Computed values

Formula, Case, Method, Remark, Result
4H-SiC (P63mc) with Al on 2.78% of the C sites (1.3×10²¹ cm⁻³), "periodic array of neutral dopants, site beside 4 Si (quasi-cubic), at the undoped r2SCAN lattice, site symmetry 3m, no spin-orbit coupling", HSE06 on r²SCAN geometries, "not checked against measurements; another form is close in energy, and other methods may prefer it", shift on doping of the lowest level into which the conduction band edge splits (minority spin) 0.026 eV; spectral weight of the lowest level into which the conduction band edge splits (minority spin) 53 %; shift on doping of the second-lowest level into which the conduction band edge splits (minority spin) 0.167 eV; spectral weight of the second-lowest level into which the conduction band edge splits (minority spin) 41 %
InGaZnO4 (R3m) with Sb on 25% of the Ga sites (3.1×10²¹ cm⁻³), "crystal with Ga and Zn in separate layers, periodic array of neutral dopants, at the undoped r2SCAN lattice, no spin-orbit coupling", TASK on r²SCAN geometries, not checked against measurements; the conduction band edge is ill-defined, shift on doping of the lowest level into which the conduction band edge splits -1.768 eV; spectral weight of the lowest level into which the conduction band edge splits 53 %; shift on doping of the second-lowest level into which the conduction band edge splits 1.061 eV; spectral weight of the second-lowest level into which the conduction band edge splits 44 %
2H-phase MoSe2 (P63/mmc) with 12.5% substitution of Re for Mo (dopant density 2.0×10²¹ cm⁻³), "bulk layered crystal, periodic array of neutral dopants, at the undoped r2SCAN+rVV10 lattice, no spin-orbit coupling", TASK on r²SCAN+rVV10 geometries, not checked against measurements, shift on doping of the lowest level into which the conduction band edge splits (minority spin) -0.214 eV; spectral weight of the lowest level into which the conduction band edge splits (minority spin) 14 %; shift on doping of the second-lowest level into which the conduction band edge splits (minority spin) -0.054 eV; spectral weight of the second-lowest level into which the conduction band edge splits (minority spin) 70 %
carbon-doped SiGe (F-43m) with a dopant concentration of 8.7×10²⁰ atoms/cm³ (3.7% of the silicon replaced), "ordered alloy, periodic array of neutral dopants, at the undoped r2SCAN lattice, no spin-orbit coupling", LAK on r²SCAN geometries, not checked against measurements; the conduction band edge is ill-defined, shift on doping of the lowest level into which the conduction band edge splits -0.058 eV; spectral weight of the lowest level into which the conduction band edge splits 29 %; shift on doping of the second-lowest level into which the conduction band edge splits 0.028 eV; spectral weight of the second-lowest level into which the conduction band edge splits 68 %
tellurium-doped 3C-SiC (F-43m) with [Te_C] = 7.6×10²⁰ cm⁻³ (1.56% of that sublattice), "periodic array of neutral dopants, at the undoped r2SCAN lattice, no spin-orbit coupling", r2SCAN, not checked against measurements, shift on doping of the lowest level into which the conduction band edge splits -0.463 eV; spectral weight of the lowest level into which the conduction band edge splits 31 %; shift on doping of the second-lowest level into which the conduction band edge splits 0.019 eV; spectral weight of the second-lowest level into which the conduction band edge splits 66 %
Fd-3m germanium host with phosphorus impurities at 3.12% occupancy of the Ge site (1.4×10²¹ cm⁻³), "periodic array of neutral dopants, at the undoped r2SCAN lattice, no spin-orbit coupling, conduction band edge taken at L", HSE06 on r²SCAN geometries, not checked against measurements, shift on doping of the lowest level into which the conduction band edge splits -0.372 eV; spectral weight of the lowest level into which the conduction band edge splits 23 %; shift on doping of the second-lowest level into which the conduction band edge splits -0.092 eV; spectral weight of the second-lowest level into which the conduction band edge splits 73 %
2H-phase MoSe2 (P63/mmc) with 6.25% substitution of Br for Se (dopant density 2.0×10²¹ cm⁻³), "bulk layered crystal, periodic array of neutral dopants, at the undoped r2SCAN+rVV10 lattice, no spin-orbit coupling", r²SCAN on r²SCAN+rVV10 geometries, not checked against measurements, shift on doping of the lowest level into which the conduction band edge splits (majority spin) -0.481 eV; spectral weight of the lowest level into which the conduction band edge splits (majority spin) 20 %; shift on doping of the second-lowest level into which the conduction band edge splits (majority spin) -0.160 eV; spectral weight of the second-lowest level into which the conduction band edge splits (majority spin) 52 %; shift on doping of the third-lowest level into which the conduction band edge splits (majority spin) 0.128 eV; spectral weight of the third-lowest level into which the conduction band edge splits (majority spin) 10 %
Ge (Fd-3m) with N on 1.56% of the Ge sites (6.8×10²⁰ cm⁻³), "periodic array of neutral dopants, at the undoped r2SCAN lattice, no spin-orbit coupling, conduction band edge taken at L", r2SCAN, not checked against measurements; the conduction band edge is ill-defined, shift on doping of the lowest level into which the conduction band edge splits -1.153 eV; spectral weight of the lowest level into which the conduction band edge splits 8 %; shift on doping of the second-lowest level into which the conduction band edge splits -0.052 eV; spectral weight of the second-lowest level into which the conduction band edge splits 69 %; shift on doping of the third-lowest level into which the conduction band edge splits 0.004 eV; spectral weight of the third-lowest level into which the conduction band edge splits 11 %